Computed values

| crystal | space group | case | theory | remark | result |
|---|---|---|---|---|---|
| gaseous SF4Br | - | name: bromotetrafluorosulfur | G0W0@ωB97X-D3(BJ)//ωB97X-D3(BJ) | not checked against measurements; a species has a lower, rearranged form | E_B of occupied level 1 (numbered from the HOMO, degenerate levels grouped) 11.2 eV; E_B of occupied level 2 (numbered from the HOMO, degenerate levels grouped) 12.1 eV; E_B of occupied level 3 (numbered from the HOMO, degenerate levels grouped) 14.2 eV; E_B of occupied level 4 (numbered from the HOMO, degenerate levels grouped) 15.0 eV; E_B of occupied level 5 (numbered from the HOMO, degenerate levels grouped) 15.8 eV; E_B of occupied level 6 (numbered from the HOMO, degenerate levels grouped) 16.1 eV |
| reaction HCOOH* → HCO* + OH* on Ru(0001) precovered with 1.9 chd per nm² | - | 1.59 nm² cell, chd: 1,3-cyclohexadiene | RPBE//rev-vdW-DF2 | the clean surface's cell may differ in width | TS energy shift, covered minus clean surface, gas-referenced 0.21 eV |
| alpha-alumina | - | C–Ge complex (C_O–Ge_Al), charge 0, spin 1/2, about C1 symmetry, nucleus: Al with 5 O at 1.86 to 2.05 Å and 1 C at 2.03 Å, 2.03 Å from the atom with the most spin | DD-PBE0 on HSE06 geometries | - | quadrupole coupling constant C_Q(²⁷Al) -6.53 MHz; spin-up minus spin-down electron count in the atom's Voronoi cell 0.041 electrons |
| Pd_Cu defect 3.6 Å below the Cu(100) surface | - | - | rev-vdW-DF2 | this method missed its lab check on pure metals | E_sub (Pd replacing Cu, solid Pd and Cu as references) -0.39 eV; ΔE_seg (this site minus the equivalent site at 5.4 Å depth) 0.00 eV |
| Ti(CH3)Cl3 on aluminum-terminated γ-TiAl(110) with a pre-existing titanium coverage of 19.0 atoms per nm² | - | slab cell with a surface area of 1.37 nm² | rev-vdW-DF2 | the surface itself rearranges; the layer rearranges into a lower form than its reference; an adsorbed state may be short-lived; it may split as it lands | shortest Ti(adsorbate)–Ti(surface) bond length 2.62 Å; nearest surface Ti distance from adsorbate C 2.32 Å; nearest surface Ti distance from adsorbate H 2.12 Å; nearest surface Ti distance from adsorbate Cl 2.43 Å; Ti–C bond length in the adsorbate 2.43 Å; r_max(C–H), adsorbate-internal bonds 1.13 Å |
| Si-O bond breaking by acid hydrolysis (H3O⁺, aqueous) in the SiF3-OSi(OH)3 cluster model of SiO2 | - | with 2 extra explicit water molecules and 1 M etchant, via an associative route | LC-ωPBE-D3(BJ)/SMD//B3LYP-D4 | this method missed its lab check; in ωB97M-V/SMD it lies below a neighboring minimum, so is no barrier from that side; probably too high, as the hydronium must stay beside the bond | Gibbs free energy of TS3 (H transfer) relative to the separated reactants at 25 °C 54.3 kJ/mol; free energy of the H-transfer transition state TS4 relative to the isolated reactants at 25 °C 59.6 kJ/mol |
| alpha-quartz silica | - | C–K complex (C_Si–K_i), most favourable atomic arrangement for each defect charge | DFT (r2SCAN) | depends on the cell's size; not checked against measurements | relaxation volume in charge state +1 with the Fermi level at the valence band maximum -0.8 Å3; relaxation volume of the defect with charge +1, electron chemical potential at the CBM 14.1 Å3; strain derivative of the defect formation energy, dE_f/dε, for biaxial tension in the (001) plane, q = +1, E_F at the VBM -37 meV/%; minimum ∂E_form/∂ε over orientations, uniaxial tension along [100] with lateral relaxation, charge state +1, Fermi level at E_v -71 meV/%; maximum strain derivative of the defect formation energy over orientations, uniaxial tension along [100], charge state +1, Fermi level at the VBM 31 meV/% |
| GaInSe2Te monolayer of the α-In2Se3 structure type, stacked Se-Ga-Te-In-Se upward from the bottom | - | reversed state with the fourfold cation uppermost, in-plane lattice held at the polar value, polar state having the fourfold cation beneath | DFT-LDA | not checked against measurements; the gap closes away from the polar form, so it's sensitive to the k-mesh | total-energy difference E − E(polar) 213.30 meV per 5-atom cell |
| antipolar orthorhombic (Pbca) HfO2 doped with 6.25 cat.% La, charge-compensated by oxygen vacancies on 1.56% of the O sites | - | coherent with the (001) plane of the polar phase at +3% biaxial strain, in its own most stable orientation, one SQS supercell (Hf30La2O63) | DFT (PBEsol) | not checked against measurements | pseudocubic short-axis length 4.908 Å; intermediate pseudocubic lattice parameter 5.195 Å; longest edge of the pseudocubic cell 5.417 Å |
| 4H-silicon carbide | - | C–O complex (C_i–O_i), 4H polytype, charge -1, Cs symmetry, local vibrational mode: the 3rd highest of 5 found about its light atoms, shared by the defect's C and O | HSE06 at r2SCAN's lattice | may lie within the host's longitudinal optical band | harmonic vibrational frequency 1072 cm-1 |
| rock-salt tantalum carbide | - | P substitutional on Ta (P_Ta) | DFT (PBEsol) | not checked against measurements | one third of the trace of the isotropic elastic dipole tensor, Tr(P)/3 (positive if the defect expands the lattice) -6.9 eV |
| hydroxylated rutile SnO2(110), with 4.7 terminal OH and 4.7 bridging OH per nm² | - | Al atom (in C2H6Al; bonded to 2 C, and to 2 O of the surface) of the adsorbed product of the step O-H* + AlMe3 → O-AlMe2* + CH4, coverage 0.78 per nm² | PBEsol ΔSCF on r2SCAN+rVV10 geometries | not checked against measurements; the product may have lower forms | Al 2p3/2 core-level shift vs. Al bonded to 3 C in gas-phase Al(CH3)3 -1.26 eV |
| bulk AgCl | Fm-3m | etch reaction AgCl(s) + PMe3(g) → AgCl(PMe3)(g) | ωB97M-V//r2SCAN+rVV10 | only r2SCAN+rVV10 has a lab check's verdict | energy change of the overall reaction per etched atom 0.56 eV |
| reaction of aqueous Cu(C2H4NO2)2(H2O) with C2H4NO2⁻ to form Cu(C2H4NO2)3⁻ and H2O | - | ligand, in any protonation state: glycinate | r2SCAN-D4/SMD//B3LYP-D4 with no outer waters | the same calculation in ωB97M-V/SMD missed its lab check; the method's mean absolute error on like measurements is 10.1 log units | binding constant expressed as log10 K at 25 °C 2.1 |
| bare β-Si3N4(0001) | - | reaction ZrCl4 → ZrCl3* + Cl* (dissociative adsorption), A_cell = 1.50 nm² | r2SCAN+rVV10 | - | ΔZPE of adsorption prior to reaction 0.08 eV |
| diamond-cubic germanium | Fd-3m, #227 | Al–N complex (Al_Ge–N_Ge), at the measured lattice, charge 0, C3v symmetry, local vibrational mode: the 2nd highest of 4, 2-fold degenerate | RPBE | - | harmonic wavenumber for a supercell of 64 lattice sites with single-k-point sampling 391 cm-1 |
| α-gallium nitride | - | Mo interstitial (Mo_i), charge +3, spin 3/2, about Cs symmetry, nucleus: Mo with 6 N at 2.04 to 2.45 Å and 5 Ga at 2.44 to 2.69 Å, part of the defect and with the most spin | PBEsol on HSE06 geometries | - | spin-up minus spin-down electron count in the atom's Voronoi cell 1.916 electrons |
| wurtzite aluminum nitride | - | N–N complex (N_i–N_i), q = -2, point group Cs | DFT (r2SCAN) | - | shortest N–N bond length at the defect 1.521 Å; N–N interatomic distance ranked 2nd shortest at the defect 1.541 Å; net integrated spin magnetization 0 Bohr magnetons |
| gaseous IrF4 | - | name: iridium tetrafluoride | G0W0@ωB97X-D3(BJ)//ωB97X-D3(BJ) | not checked against measurements | E_B of occupied level 7 (numbered from the HOMO, degenerate levels grouped) 15.4 eV; E_B of occupied level 8 (numbered from the HOMO, degenerate levels grouped) 15.6 eV; E_B of occupied level 9 (numbered from the HOMO, degenerate levels grouped) 16.0 eV; E_B of occupied level 10 (numbered from the HOMO, degenerate levels grouped) 16.4 eV; E_B of occupied level 11 (numbered from the HOMO, degenerate levels grouped) 16.5 eV; E_B of occupied level 12 (numbered from the HOMO, degenerate levels grouped) 16.7 eV |
| amorphous ternary oxide containing gallium and zinc in a mole ratio of 1 to 2 | - | metal with a share of the trapped electrons at interstitial H (charge -1; with two electrons trapped on metals) | r2SCAN ΔSCF | not checked against measurements; a learned potential made the glass; without the cell's charged background, about 0.2 eV higher per unit of positive charge; some sites may ionize in a larger cell; most sites include a lasting rearrangement of the glass; most sites are probably less stable than at charge +1 | Zn 2p ⟨ΔE_b⟩ over 38 Zn sites (zero at the mean Zn binding energy of the film without defects) -0.17 eV; Zn 2p XPS binding-energy shift from the element's average in the defect-free film (lowest of 38 sites occupied by Zn) -0.69 eV; XPS binding-energy shift of Zn 2p from the zinc average in the defect-free film (highest value among 38 sites where the probed atom is Zn) 0.56 eV; Zn 2p BE shift vs. the defect-free film's Zn mean (average of the 7 sites with 2 O as bonded neighbors) 0.24 eV; Zn 2p BE shift vs. the defect-free film's Zn mean (average of the 30 sites with 3 O as bonded neighbors) -0.26 eV |
| In2O3 in the amorphous state | - | O atom (bonded to 3 In; to 4 In without the defect; 2.51 Å from the defect) at an O vacancy holding two H (charge +2; as one H on metal and a hydroxyl; the missing O was bonded to 4 In; nearest metals In at 2.0 Å, In at 2.3 Å, In at 2.4 Å, In at 2.9 Å and In at 4.0 Å) | DFT (r2SCAN) | not checked against measurements; a learned potential made the glass; without the cell's charged background, about 0.2 eV higher per unit of positive charge; with the core hole its sign may differ | initial-state oxygen 1s core-electron binding energy minus its mean value in the film without defects 0.19 eV; initial-state chemical shift of the O 1s XPS binding energy from the same atom's defect-free value -0.10 eV |
| vacancy on an O site with N incorporated, near the interface of SiO2 on Si(001) (structure model 2) | - | at a depth of 0.8 Å in the Si from interface 1 | hybrid DFT (HSE06) | one site in one model; includes a wider rearrangement of the stack; its depth differs with its charge; not checked against measurements | ΔE_pass (molecular N2 reference, E_F at Si midgap, negative if exothermic) -0.81 eV; passivation reaction energy ΔE_r (products minus reactants, NH3 source, 3/2 H2 by-product, E_F at mid-gap of Si) 0.31 eV |
| amorphous In-Ga-Zn oxide (In:Ga:Zn = 2:3:1) | - | O atom (bonded to 1 In and 2 Ga at 1.84 to 2.11 Å) (the higher in coupling of 2 such), defect-free, quenched sample 6 | DFT (r2SCAN) | such values missed their lab check; a learned potential made the glass | ¹⁷O quadrupolar coupling constant C_Q 4.30 MHz; electric-field-gradient (EFG) asymmetry η 0.82 |
| Pt(CH3)3Cp adsorbed on Si-terminated PtSi(011) (axes b < a < c) precovered with 15.8 Si per nm² | - | slab cell with a surface area of 1.58 nm² | r2SCAN+rVV10//rev-vdW-DF2 | the same calculation in rev-vdW-DF2 missed its lab check on clean surfaces; the search may have missed a lower arrangement of the layer | formation energy (against Pt(CH3)3Cp(g)) -0.68 eV |